{"compound": "α-ZnP2", "system": "(001) surface plane, 9.2 Å slab", "method": "PET-MAD-S 1.6 (machine-learned potential)", "γ_surf [J/m2]": 0.64}
{"compound": "CuPt-ordered GaAlAs2", "system": "(11-20) surface plane, 4.0 Å slab", "method": "PBE", "remark": "doubtful: it includes the strain energy of another functional's geometry", "γ_surf [J/m2]": 0.50}
{"compound": "CaAgP", "space_group": "P-62m, hexagonal", "system": "(10-10) surface plane, 12.0 Å slab", "method": "PBEsol", "γ_surf [J/m2]": 1.11}
{"compound": "LiC", "space_group": "Immm, orthorhombic", "system": "(010) surface plane, 7.2 Å slab", "method": "PBEsol+D3", "remark": "doubtful: it includes the strain energy of another functional's geometry", "γ_surf [J/m2]": 1.18}